First-principles data

At the r²SCAN+rVV10 level, one Se atom on freestanding O-doped porous graphene (one C₆ ring removed, O substituting for the 6 rim atoms) (remark: r2SCAN+rVV10 missed the one such barrier measured; the atom probably desorbs more easily than it passes; assumes that the spin changes freely) shows an Ea for sheet penetration from the landing site of 1.34 eV.
According to rev-vdW-DF2, the band of the bend of OH bonded to Si (one mode per cell) at the reacting site after the step O-H* + O-SiMe2(NMe2)* → (O)2SiMe2* + HNMe2 (earlier: SiMe2(NMe2)2 binds at O-H and loses NMe2 as HNMe2) on a-SiO2 terminated by OH at an areal density of 4.1 nm⁻² (simulation cell of 1.5 nm²) (remark: not checked against measurements; one small patch, and a learned potential made the glass; the product may have lower forms) has an IIR per cell (E ⊥ surface) of 46 km/mol.
At the RPBE at r²SCAN's lattice level, Ta on Hf's site next to interstitial H in HfO2 (Pca21) (charge -1, C1 symmetry, local vibrational mode: the 2nd highest of 3) shows a wave number within the harmonic approximation of 1428 cm-1.
According to RPBE, P occupying W sites at the coincidence-lattice interface of tetragonal WSi2(110) against Ta-terminated TaN(0001) (WC structure) (0.71 nm² of interface per solute atom, surface cell ratio 4:9, relative rotation 0.2°, residual TaN strain 3.1% / 2.3%) (remark: not checked against measurements; an idealized interface, with no sites tried inside the TaN) has a lowest segregation energy, referenced to a substitutional site in bulk WSi2 (negative values favour segregation) of -3.21 eV.
According to PBE0-D3(BJ) on r²SCAN+rVV10 geometries, the reaction Si-O + H2S → Si-SH + H-O of one molecule with one Si-O bond in amorphous organosilicate dielectric (SiCOH) averaging 0.33 methyl groups per silicon atom (simulated as Si30C10O55H30) (site selected as typical, Si–O distance 1.6 Å, first shell of 4 O for the attacked Si and 2 Si for the leaving O, Si–O–Si = 145°) (remark: barely checked against measurements; the glass is a bond-switching model; probably about 0.2 eV too low, to judge by coupled cluster on molecules) has a ΔE‡ (relative to the separated gas molecule and glass) of 2.44 eV and a barrier height from the molecule's lowest-energy configuration adjacent to the bond of 2.80 eV.
According to rev-vdW-DF2, the reaction Al(acac)Cl2* → Al(acac)Cl* + Cl* on Al/Cu-terminated η2-CuAl(001) (axes b < c < a) (acac: acetylacetonate) (remark: the saddle has no imaginary mode on a rigid slab) has an aluminum-chlorine distance in the activated complex (bond being broken) of 3.30 Å, a net atomic Bader charges summed over the adsorbate in the transition state of -2.01 e and a ZPE difference between transition state and initial state of -0.01 eV.
At the rev-vdW-DF2 on r²SCAN+rVV10 geometries level, one zirconium atom on an unsupported 1H-MoTe2 monolayer with a pair of tellurium vacancies stacked directly above one another in the two faces (remark: not checked against measurements; leaving the opening costs more; at its deepest site the atom has taken the place of one Mo, which it pushed off) shows an Eb for penetration through the sheet, from the most stable site of 0.93 eV.
According to HSE06 hybrid DFT, a substitutional Tc impurity at the In site (Tc_In) in bixbyite indium(III) oxide (Ia-3, no. 206) (6-fold O-coordinated In site, mean distance 2.19 Å, total magnetic moment 1 μB for q = +3 and 2 μB for q = +2) (remark: such values missed their lab check) has a PL FWHM (0 K, electron capture, initial charge +3) of 0.51 eV.
According to HSE06 ΔSCF on r²SCAN geometries, an O atom (neighbours Ga at 1.91 Å (which has 4 O), Zn at 1.97 Å (4 O), Zn at 2.09 Å (4 O), Zn at 2.21 Å (4 O)) in amorphous Ga-Zn oxide (Ga:Zn = 1:2) (defect-free, quenched sample 5) (remark: not checked against measurements; a learned potential made the glass) has an EB(O 1s) − ⟨EB(O 1s, defect-free film)⟩ of -0.12 eV.
At the r2SCAN meta-GGA level, the Mg-Ga pair (Mg_Ga–Ga_As) in ZB gallium(III) arsenide (q = -1) shows a net atomic charge from Bader analysis for one Ga atom 1.5 Å from the center of the defect of -0.12 e, a Ga Bader charge (mean of 2 atoms, 2.9 Å from defect centre) of 0.43 e, a net atomic charge from Bader analysis for one Ga atom 3.0 Å from the center of the defect of 0.43 e, an As Bader charge (mean of 3 atoms, 3.3 Å from defect centre) of -0.96 e, a Ga Bader charge (mean of 2 atoms, 4.3 Å from defect centre) of 0.67 e and an As Bader charge (mean of 3 atoms, 4.9 Å from defect centre) of -0.66 e.
At the r²SCAN+rVV10 level, an O vacancy near the interface of SiO2 on the polar faces of GaN (6.1 Å into the amorphous SiO2 from interface 1, the Ga face, (0001), of GaN against SiO2, total charge 0, reaction: Si-Si + a free H atom → Si• + H-Si, or a bridge of H) (remark: one path at one site in one model; the start was held apart, and is no minimum; not checked against measurements) shows a ΔE_rxn of -1.91 eV.
According to DFT (PBEsol), wurtzite ZnS with Mg on 41.7% of the cation sites (stress-free, one quasi-random Zn28Mg20S48 cell) (remark: not checked against measurements) has an ε⊥^S (static, E ⊥ c) of 7.86, a static dielectric constant along c at fixed strain of 8.37, an in-plane optical dielectric constant (perpendicular to c) of 5.15 and an ε∞,∥ of 5.25.
At the HSE06 on r²SCAN geometries level, an O atom (bonded to 1 In and 2 Ga; 3.99 Å from the defect) at interstitial H (charge -1; as a hydroxyl; nearest metals Ga at 2.1 Å, Ga at 2.3 Å, In at 2.4 Å, Zn at 2.7 Å and Zn at 3.2 Å) in a-In–Ga–Zn–O with cation ratio In:Ga:Zn = 2:3:1 (remark: such values missed their lab check; a learned potential made the glass; the structure isn't a minimum in HSE06; metals trap two of the electrons, and in HSE06 such forms are almost never as stable as charge +1) shows a ¹⁷O QCC (C_Q) of 4.28 MHz.
According to CCSD(T)//ωB97X-D3(BJ), the gas-phase ion-pair formation e⁻ + VHEt3 → VHEt2⁺ (rearranged) + C2H5⁻ + e⁻ (remark: not checked against measurements; some of this molecule's thresholds have a large triples correction; a ground state's spin is unsure) has a 0 K thermochemical threshold energy of 8.90 eV.
At the HISS level, the Ni-Bi pair (Ni_i–Bi_Si) in diamond cubic silicon (N↑ − N↓ equivalent to 0 μB at q = +1 and 1 μB at q = 0) (remark: the pair isn't bound at some charges; depends on the cell's size; such values missed their lab check) shows an emission FWHM at 0 K for hole capture in charge state 0 of 0.06 eV.
At the rev-vdW-DF2 level, a 5-layer stack of BN in Ab Ca Ab Ba Ac stacking (stacking sequence read from the bottom up, capital letters denote anions) (remark: not checked against measurements; this method probably binds layers somewhat too strongly) shows a binding energy per pair of adjacent layers of 21.28 meV/Å^2.
According to r2SCAN meta-GGA, an additional gallium atom in an amorphous Si-rich SiN:H matrix with 13 atomic percent hydrogen (q = +1, mean over supercells) (remark: the glass is a bond-switching model) has an initial-state total magnetic moment for migration of 0.0 μB, a nearest-neighbor distance of Ga in the initial state of migration of 1.99 Å and an E_strain(IS) of the amorphous host, migration of 2.93 eV.
According to HSE06 on r²SCAN geometries, an In atom (bonded to 5 O; 3.28 Å from the defect) at an O vacancy holding one H (charge -1; as H on metal; the missing O was bonded to 3 In; nearest metals In at 1.7 Å, In at 1.7 Å, In at 2.2 Å, Zn at 3.1 Å and Zn at 3.3 Å) in a-InGaZnO4 at a low density of 4.75 g/cm³ (remark: such values missed their lab check, which had only other elements; a learned potential made the glass; it may ionize in a larger cell; metals trap two of the electrons, and in HSE06 such forms are almost never as stable as charge +1) has a ¹¹⁵In quadrupole coupling C_Q (eQV_zz/h) of -195 MHz.
According to HSE06 hybrid DFT, the Mg-Ge pair (Mg_Al–Ge_Al) in w-aluminum nitride (charge +1, spin 1/2, about Cs symmetry, nucleus: Al with 4 N at 1.87 to 1.91 Å, 1.91 Å from the atom with the most spin) (remark: the isotropic part lacks core polarization) has a smallest-magnitude principal value of the ²⁷Al hyperfine tensor of -24.6 MHz, a ²⁷Al principal hyperfine constant Aii (middle in magnitude) of -27.5 MHz and a ²⁷Al principal hyperfine constant Aii (largest in magnitude) of -28.6 MHz.
According to r2SCAN meta-GGA, MgZnO2:Ga (space group Pmc2₁) with Ga substituting 12.5% of Mg, [Ga_Mg] = 2.6×10²¹ cm⁻³ (non-SOC calculation, ordered alloy host at its undoped r2SCAN lattice constants, periodic neutral impurity array) (remark: the same calculation in HSE06 missed its lab check) has an optical (conductivity) effective mass of electrons in the a direction (undoped host, RBA, same carrier density) of 0.591 m₀, a rigid-band electron optical mass along [010] of the dopant-free host at the same carrier concentration of 0.612 m₀ and a conductivity effective mass along c (pristine host, rigid-band model, same electron density) of 0.599 m₀.
According to HSE06 on r²SCAN geometries, Zn2SnO4 (P4122) with 25% Mo substitution for Sn (3.1×10²¹ cm⁻³) (periodic neutral impurities, r2SCAN lattice of the undoped host, spin-orbit coupling neglected) (remark: not checked against measurements) has a first moment of the majority-spin Mo d-derived conduction-band level, measured from the VBM of 4.14 eV, an Ed,min − EV for the majority-spin Mo d level in the conduction band of 3.91 eV, a maximum energy of the majority-spin Mo d-like conduction-band resonance above E_VBM of 4.27 eV, an occupation of the Mo d level in the conduction band in the majority-spin channel of 0.0 % and a localization on Mo of the majority-spin Mo d level in the CB of 78 %.
At the r²SCAN+rVV10 level, the reaction Ge-H* + Ta(NMe2)5 → Ge-NMe2* + TaH(NMe2)4 (ligand's swap with surface hydrogen) on Ge(100)-(2×1), with one H on each dimer atom (1.28 nm² cell) (remark: not checked against measurements; the saddle covers only part of the step) shows an energy barrier measured from the adsorbed state of 1.23 eV, a relative energy of the transition state (zero = separated reactants) of 0.39 eV, a backward barrier from the adsorbed products of 0.60 eV and an overall kinetic barrier for reaction and desorption (largest cumulative climb between any state and a later one) of 1.33 eV.
According to PBEsol on HSE06 geometries, Ga on Zr's site next to Nb on Zr's site in monoclinic ZrO2 (P21/c) (charge -1, spin 1/2, about C1 symmetry, nucleus: Ga with 5 O at 1.93 to 2.09 Å, part of the defect, 3.15 Å from the atom with the most spin) has a Voronoi atomic spin population ρ of 0.010 electrons.
At the RPBE//rev-vdW-DF2 level, the reaction Ru(CH2CHCHCH2)(PhEt)* → Ru(CH2CHCHCH)(PhEt)* + H* on Ru(0001) precovered with 7.5 CO per nm² (1.59 nm² cell, PhEt: ethylbenzene) (remark: an adsorbate's ring lies on the surface, and has nearly left its metal; an adsorbed state may be short-lived; the reactant is unbound in this method, so this means little) shows an energy barrier for the surface reaction from the adsorbed initial state of 0.38 eV.